Computed values

migration of interstitial N along the Σ3 (112) symmetric tilt grain boundary about [1-10] in CsCl-structured RhAl; r2SCAN (remark: not checked against measurements); defect segregation energy with respect to bulk RhAl (negative = bound) -2.07 eV